Calculated properties

Compound	Symmetry	System	Method	Remark	Result
amorphous phase of In-Ga-Zn-O with 3:1:2 cation stoichiometry	-	O atom (bonded to 1 In, 1 Ga and 2 Zn; 2.52 Å from the defect) at an O vacancy (charge +2; the missing O was bonded to 2 In and 1 Zn; nearest metals Zn at 2.2 Å, In at 2.6 Å, In at 2.6 Å, Zn at 2.9 Å and In at 3.1 Å)	HSE06 on r2SCAN geometries	such values missed their lab check; a learned potential made the glass	C_Q(¹⁷O) 3.95 MHz
Sc-doped InGaZnO4 (R3m, 6.25% of Ga sites, 7.7×10²⁰ cm⁻³)	-	non-SOC calculation, crystal with distinct Ga and Zn layers, ordered array of charge-neutral dopants, undoped lattice constants from r2SCAN	TASK on r2SCAN geometries	not checked against measurements	rms electron–impurity matrix element times supercell volume at momentum transfer 0.60 Å⁻¹, 1.09 eV from the band edge 64 eV Å³
adsorbed nickel cluster of 5 atoms on clean TaC(100)	-	prior to any reaction with the substrate	RPBE	the same calculation in r2SCAN+rVV10 missed its lab check	heaped or upright minus flat-lying energy difference -0.02 eV
reaction Al(CH3CH(CH2)CH3)3* → Al(CH3CH(CH2)CH3)2* + CH3CH(CH2)CH3* on Al-terminated RuAl(100) precovered with 1.9 tmm per nm²	-	1.61 nm² cell, tmm: trimethylenemethane	harmonic transition-state theory on r2SCAN+rVV10//rev-vdW-DF2	the same calculation in rev-vdW-DF2 missed its lab check on clean surfaces' barriers; may be too fast, as any rise to the separated fragments isn't counted	log10(k_1/s⁻¹), forward step, T = 200 °C 1.7; log10(k_1/s⁻¹), forward step, T = 300 °C 3.4; log10(k_1/s⁻¹), forward step, T = 400 °C 4.6
O at the Σ11 (113)[1-10] symmetric tilt grain boundary in fcc Au	-	one solute atom per 0.71 nm²	r²SCAN	this method missed its lab check	solute binding energy at the most stable site relative to an interstitial site in bulk Au, negative if bound -0.32 eV
single Sb atom adsorbed on monolayer MoSe2	-	-	rev-vdW-DF2	not checked against measurements; a closer site of lower spin may have been missed	adsorption energy relative to the free atom (negative = bound) -0.359 eV
gas-phase ligand exchange between In(CH3)F2 and Al(CH3)3 to form In(CH3)2F and Al(CH3)2F	-	-	collision theory for hard spheres 5 Å across	not checked against measurements; no saddle was found, and the real rate may be far lower; the pair may be trapped as a complex	log10 k_∞ at 100 °C (upper limit, k_∞ in cm³ molecule⁻¹ s⁻¹) -9.5; log10 k_∞ at 200 °C (upper limit, k_∞ in cm³ molecule⁻¹ s⁻¹) -9.5; log10 k_∞ at 300 °C (upper limit, k_∞ in cm³ molecule⁻¹ s⁻¹) -9.4; log10 k_∞ at 400 °C (upper limit, k_∞ in cm³ molecule⁻¹ s⁻¹) -9.4
Al(111) (clean surface)	-	Si atom (in Cl5Si2; bonded to 3 Cl and Si) of reacted Si2Cl6 (split into Cl5Si2 (on Al) and Cl (on Al)), surface coverage 0.91 nm⁻²	r2SCAN ΔSCF on r2SCAN+rVV10 geometries	its lab check passed, but had no case like this; other products may be lower; a charge-transfer final state, so the main line may lie higher	Si 2p3/2 binding energy (referenced to the Fermi level, calibrated to one measured line) 102.39 eV
otherwise H-covered 4H-SiC(0001)	-	reaction H(g) + Cl* → HCl(g) (abstraction by a radical) at a surface Si atom, neighbouring Si atom carrying H, lateral cell area 0.98 nm²	r2SCAN+rVV10	this method missed its lab check on barriers	activation energy from the adsorbed state 0.48 eV; saddle-point energy relative to the separated reactants 0.46 eV; backward barrier from the adsorbed products 0.33 eV
isolated slab of 6 cation layers cleaved from bulk rutile TiO2 (P42/mnm) along the (110) plane	-	p(2×1), clean surfaces, 1 substitutional Ba at Ti sites with 1 O vacancy per 38 Å² cell, dopants in the surface cation layer	r2SCAN on r2SCAN+rVV10 geometries	the same calculation in r2SCAN+rVV10 missed its lab check	segregation energy of Ba from the film's middle, negative if favorable -1.465 eV per Ba
the reaction cyclo[CH(SiI2)CHCHCHCH]* → (Cp)* + SiI2* on Co/Si-terminated CoSi2(110)	-	-	RPBE//rev-vdW-DF2	not checked against measurements; an adsorbate has partly split	reaction energy relative to isolated adsorbed species, without coadsorbate interactions -0.15 eV
gas-phase oxidative addition Ru(C2H5)Cp(CO) + HF → RuH(C2H5)CpF(CO)	-	-	transition-state theory with Eckart tunneling on ωB97M-V//ωB97X-D3(BJ)	this method missed its lab check on rates; part of the path wasn't followed, so the barrier may be higher; may be far slower at low pressure	log10 P_rxn (per collision, T = 100 °C, high-pressure limit) -16.0; log10 P_rxn (per collision, T = 200 °C, high-pressure limit) -13.5; log10 P_rxn (per collision, T = 300 °C, high-pressure limit) -11.8; log10 P_rxn (per collision, T = 400 °C, high-pressure limit) -10.6
calcium and titanium co-doped Al0.67Sc0.33N, hexagonal BN-like polymorph with planarity enforced, 8.33% and 8.33% of cation sites respectively	-	σ = 0, single SQS configuration, Al24Sc16Ti4Ca4N48	r2SCAN+rVV10	-	effective coordination number of Ca 4.9; mean bond length around Ca 2.269 angstrom; effective coordination number of N 4.4; mean bond length around N 2.040 angstrom
wurtzite AlN	-	Fe(Al), charge -1, spin 2, about Cs symmetry, nucleus: Al with 4 N at 1.84 to 1.91 Å, 3.11 Å from the atom with the most spin, mean of 2 alike	HSE	-	quadrupole coupling constant C_Q(²⁷Al) -4.47 MHz; quadrupole asymmetry parameter 0.40; site spin magnetisation (Voronoi-cell integration) 0.008 electrons; s-orbital spin population in the atom's PAW sphere 0.001 electrons; net p-electron spin within the atom's projector augmented-wave sphere 0.001 electrons; atomic d spin population ρ_d (PAW sphere) 0.002 electrons
oxygen vacancy in amorphous mixed In–Zn oxide, metal ratio In:Zn = 1:1	-	N = 162 atoms, sample 4	HISS + transition-state theory with r2SCAN prefactors	a learned potential made the glass; not checked against measurements	log10 of the pre-exponential factor of the diffusion coefficient in cm²/s, q = +2, from 100 to 400 °C -1.3
unmodified nickel (111)	-	ordered monolayer of the phosphonic acid C7H9O3P (R-PO(OH)2 → RPO3H* + ½ H2, R = benzyl), areal density 3.21 nm⁻², 1-molecule supercell	optB88-vdW on rev-vdW-DF2 geometries	not checked against measurements; noisy by about 0.05 eV	substrate work function before coating 5.39 eV
cubic Co	Fm-3m	interstitial O paired with Ti substituting for Co, supercell of 108 sites, pair distance 1.89 Å, 4 shared host neighbours, O with 5 neighbouring Co	RPBE on rescaled r2SCAN geometries	not checked against measurements	binding energy E_b (positive values indicate an attractive interaction) 0.813 eV
zinc-blende AlAs	-	nearest-neighbor H(i)–C(As) pair, charge 0, C3v symmetry, local vibrational mode: the 4th highest of 9	r²SCAN	-	proportion of the vibrational mode's kinetic energy localised on the carbon of the defect 0.54; highest single-atom kinetic energy fraction of the mode among 3 Al neighbors at 2.02 Å from the defect C atom 0.13; mode kinetic energy fraction on Al at 2.02 Å from the defect C atom (2nd highest value among 3 such neighbors) 0.13; fractional contribution to the mode's kinetic energy from the 3rd largest contributor of 3 aluminum atoms 2.02 Å from the defect's carbon 0.12; proportion of the vibrational mode's kinetic energy localised on the hydrogen of the defect 0.04; angle between ⟨111⟩ and the displacement of the defect C atom 0 °
Ga-Zn-O in the amorphous phase (Ga:Zn at. ratio 1:5)	-	Zn atom (bonded to 4 O; 2.45 Å from the defect) at interstitial H (charge +1; as a hydroxyl; nearest metals Zn at 2.4 Å, Zn at 2.5 Å, Zn at 2.5 Å, Zn at 2.6 Å and Zn at 2.8 Å)	r²SCAN	such values missed their lab check; a learned potential made the glass; includes a lasting rearrangement of the glass	⁶⁷Zn C_Q -17.0 MHz; η (EFG) 0.41
hydroxylated rutile SnO2(110) with 4.7 terminal and 4.7 bridging OH per nm²	-	surface O atom (bonded to 2 Sn, and to In of the adsorbate; 0.7 Å below the adsorbate-free surface's top heavy atom; one of 2 alike) beside the adsorbed product of the step O-H* + O-InMe2* → (O)2InMe* + CH4 (earlier: InMe3 binds at O-H and loses Me as CH4), surface coverage 0.78 nm⁻²	r2SCAN+rVV10	the product may have lower forms	r(O-Sn) 2.05 angstrom; r(O_surf–In_ads) 2.28 angstrom
wurtzite ZnO	P63mc	nearest-neighbor V(Zn)–Li(Zn) pair, charge -1, spin 1, about C1 symmetry, nucleus: O with 2 Zn at 1.97 Å and 1 Li at 1.99 Å, with the most spin	r2SCAN on HSE06 geometries	in a test radical the isotropic part was over 25% off the all-electron value	¹⁷O hyperfine coupling (A_xx + A_yy + A_zz)/3 -48.7 MHz; ¹⁷O dipolar hyperfine coupling T (A∥ = a_iso + 2T) -58.4 MHz
the transition state of the gas-phase protolysis Ti(CH3CH(CH3)O)4 + N2H4 → Ti(CH3CH(CH3)O)3(NH2NH) + CH3CH(CH3)OH	-	singlet path	ωB97X-D3(BJ)	-	magnitude of the imaginary wavenumber 1088 cm-1; Hirshfeld group charge Q of the atoms originating from the first reactant -0.16 e
partially I-substituted Si(110):H (one H per top Si atom, 9.6 H nm⁻² exchanged for I)	-	1.25 nm² surface cell	HSE06//r2SCAN+rVV10	a rebuilt layer, which a real surface needn't reach; r2SCAN+rVV10 missed its lab check on level shifts	valence-band maximum (VBM) of the upper half-slab on the absolute vacuum scale -5.41 eV; lowest empty level of the top half of the slab, measured from vacuum -4.19 eV
hexagonal ZrB2	P6/mmm	C(i), P_CH4 = P_H2 = 1 bar, solid solution only, compounds not considered	PBEsol on rescaled r2SCAN geometries	not checked against measurements	log10 of the carbon solubility (atoms per host atom) at 100 °C -69.3; log10 of the carbon solubility (atoms per host atom) at 400 °C -36.2; log10 of the carbon solubility (atoms per host atom) at 800 °C -20.6